Simulation summary

Q: What does r2SCAN give for tetragonal CrRu4Al3 [P4/mmm]?
A: The minimum Ru–Al interatomic distance is 2.55 Å and the minimum Cr–Ru interatomic distance is 2.57 Å.

Task: estimate the r2SCAN result for hexagonal CeRu3B2 [P6/mmm].
Answer: magnitude of the B quadrupole coupling constant 0.104 MHz and max. NQR freq. (B) 0.052 MHz

Task: estimate the r2SCAN result for tetragonal SrAgIn3 [I4mm].
Answer: minimum Ag–In interatomic distance 2.71 Å and minimum Sr–Ag interatomic distance 3.54 Å

Task: estimate the r2SCAN result for monoclinic Sc6SiSe2S3 [C2/m].
Answer: Sc 3d electron count per atom (filled states) 1.9, centre of gravity of the occupied Sc 3d states with respect to the Fermi energy -3.30 eV, Si 3p electron count per atom (filled states) 3.4, centre of gravity of the occupied Si 3p states with respect to the Fermi energy -2.37 eV, Se 4p electron count per atom (filled states) 4.8 and centre of gravity of the occupied Se 4p states with respect to the Fermi energy -4.86 eV

Task: estimate the HSE06 result for orthorhombic AgPSe2 [P212121].
Answer: calculated band gap 1.91 eV

Task: estimate the r2SCAN result for tetragonal La3As2O7Br [P42/mnm].
Answer: cell volume per atom 18.4 Å^3/atom

Task: estimate the r2SCAN result for monoclinic Cu5Se2S2 [Cm].
Answer: average atomic basin volume of copper from Bader analysis 12.6 Å^3, average atomic basin volume of selenium from Bader analysis 23.7 Å^3 and average atomic basin volume of sulfur from Bader analysis 20.8 Å^3

Task: estimate the r2SCAN+rVV10 result for triclinic C10H7ClN4 [P-1].
Answer: minimum C–H interatomic distance 1.08 Å, nearest-neighbour N–N distance 1.13 Å, minimum C–N interatomic distance 1.30 Å, nearest-neighbour C–C distance 1.37 Å and minimum C–Cl interatomic distance 1.75 Å

Task: estimate the r2SCAN+rVV10 result for Tl3TeS3 [C2/m].
Answer: Tl 6s electron count per atom (filled states) 1.8, centre of gravity of the occupied Tl 6s states with respect to the Fermi energy -4.63 eV, Tl 6p electron count per atom (filled states) 1.1, Te 5s electron count per atom (filled states) 1.9, centre of gravity of the occupied Te 5s states with respect to the Fermi energy -11.47 eV and Te 5p electron count per atom (filled states) 3.5

Q: What does r2SCAN give for tetragonal La2MnZnC [P4/mmm]?
A: The unscreened Drude plasma energy is 2.74 eV, the smallest principal Drude plasma energy ħω_p is 1.83 eV, the lowest-energy plasmon is 12.74 eV, the quasi-static Q_LSPR (−ε1/ε2) at 633 nm is 0.25, the solar-weighted absorptance of an optically thick sample is 44 % and the visible light transmission (VLT) through a 10 nm film is 32 %.

Q: What does r2SCAN give for orthorhombic Y2AgSn3 [Fmmm]?
A: The Sn 5p electron count per atom (filled states) is 2.9 and the centre of gravity of the occupied Sn 5p states with respect to the Fermi energy is -3.16 eV.

Q: What does r2SCAN+rVV10 give for 12R-PbI2 [R-3m]?
A: The ab-plane effective electron mass is 0.27 m₀ and the effective electron mass in the c direction is 2.1 m₀.

Task: estimate the r2SCAN result for tetragonal Li6LaPd2 [P4/mmm].
Answer: imaginary part of the interband dielectric function at 0.5 eV 78, imaginary part of the interband dielectric function at 0.75 eV 43, imaginary part of the interband dielectric function at 1 eV 30, imaginary part of the interband dielectric function at 1.25 eV 14, imaginary part of the interband dielectric function at 1.5 eV 8.5 and imaginary part of the interband dielectric function at 2 eV 5.7

Q: What does r2SCAN+U+rVV10 shifted to the HSE06 gap give for Tl2Mn3Cl8 [C2/m]?
A: The n∞ is 1.85, the electronic dielectric constant is 3.42, the refractive index at 589 nm is 1.89, the Δn(λ → ∞) is 0.051, the Δn(589 nm) is 0.058 and the Vd is 29.

Q: What does r2SCAN give for rhombohedral Mg4Au3Bi [R-3m]?
A: The formation energy per atom is -0.46 eV/atom.

Task: estimate the r2SCAN+rVV10 result for orthorhombic La3Cu2Te7 [Ama2].
Answer: mean Bader effective charge QB of La 1.69 e, mean Bader effective charge QB of Cu 0.20 e and mean Bader effective charge QB of Te -0.78 e

Q: What does r2SCAN+U give for monoclinic Ca3YMn4O12 [Pm]?
A: The minimum Mn–O interatomic distance is 1.90 Å, the minimum Y–O interatomic distance is 2.28 Å and the minimum Ca–O interatomic distance is 2.31 Å.

Task: estimate the r2SCAN result for hexagonal ErCuGe [P63mc].
Answer: Fermi-level density of states 0.12 per eV per atom

Task: estimate the r2SCAN result for triclinic SrFeN2 [P-1].
Answer: electron mass 6° off the [1−11] direction 1.8 m₀, electron mass 20° off the [111] direction 3.3 m₀ and electron mass 17° off the [10−1] direction 27 m₀

Task: estimate the r2SCAN result for orthorhombic Mg3AlSb3 [Pnma].
Answer: mean Bader effective charge QB of Mg 1.59 e, mean Bader effective charge QB of Al 1.66 e and mean Bader effective charge QB of Sb -2.14 e

Q: What does r2SCAN give for orthorhombic InNbO4 [Cmcm]?
A: The calculated Eg (direct) is 4.24 eV.

Q: What does r2SCAN+U give for monoclinic Mn3In2Sb3O14 [C2/m]?
A: The stiffness matrix element C46 is -9.7 GPa.

Q: What does r2SCAN give for tetragonal La2ScRh4Sb3 [P-4m2]?
A: The Fermi-level density of states is 0.63 per eV per atom.

Task: estimate the r2SCAN result for orthorhombic FeCo2Sn3 [Pmma].
Answer: size of the spin moment per iron atom with spin-orbit interaction included 2.66 Bohr magnetons

Q: What does r2SCAN shifted to the HSE06 gap give for rhombohedral PdHfF6 [R-3]?
A: The n∞ is 1.55, the electronic dielectric constant is 2.40, the refractive index at 589 nm is 1.56, the Δn(λ → ∞) is 0.015, the Δn(589 nm) is 0.017 and the Vd is 46.

Q: What does r2SCAN give for Ta4GaP [P4/mcc]?
A: The G is 108 GPa, the modulus of elasticity is 278 GPa, the transverse contraction ratio is 0.29, the ρ is 14.2 g cm⁻³, the K is 218 GPa and the Ranganathan–Ostoja-Starzewski anisotropy index is 0.09.

Task: estimate the r2SCAN result for cubic Hg3(PO4)Cl [P213].
Answer: bandgap (r2SCAN, SOC not included) 2.85 eV

Q: What does r2SCAN give for NiCoVS4 [Imma]?
A: The plasma energy ħω_p is 2.16 eV, the RMS Fermi velocity is 2.11 ×10⁵ m/s, the bulk resistivity × electron mean free path is 25.2 ×10⁻¹⁶ Ω m², the lowest plasma frequency ωp is 1.92 eV, the maximum Drude plasma frequency is 2.47 eV and the resistivity scaling figure of merit ρλ for the best axis is 20.3 ×10⁻¹⁶ Ω m².

Task: estimate the r2SCAN result for hexagonal Ti5Sn3B [P63/mcm].
Answer: DOS at EF with SOC 0.73 per eV per atom

Task: estimate the r2SCAN result for antimony-121 Mössbauer spectra of trigonal Mg2Rh3Sb [P-3m1].
Answer: Sb Mössbauer shift δ (w.r.t. InSb) 3.45 mm/s, quadrupolar coupling constant at the Sb nucleus 0.27 mm/s, electric field gradient Vzz at Sb -0.62 ×10²¹ V/m² and antimony electric field gradient (EFG) asymmetry parameter 0.00

Task: estimate the r2SCAN result for Nd2O2Se [P-3m1].
Answer: electric field gradient Vzz at O -1.59 ×10²¹ V/m², oxygen electric field gradient (EFG) asymmetry parameter 0.00, magnitude of the O quadrupole coupling constant 0.987 MHz, max. NQR freq. (O) 0.296 MHz, electric field gradient Vzz at Se 4.66 ×10²¹ V/m² and selenium electric field gradient (EFG) asymmetry parameter 0.00

Q: What does r2SCAN+rVV10 give for rhombohedral ZnMnTeSe [R3m]?
A: The stiffness matrix element C11 is 86.5 GPa, the stiffness matrix element C12 is 41.0 GPa, the stiffness matrix element C13 is 34.4 GPa, the stiffness matrix element C33 is 84.0 GPa, the stiffness matrix element C44 is 15.9 GPa and the stiffness matrix element C14 is -6.6 GPa.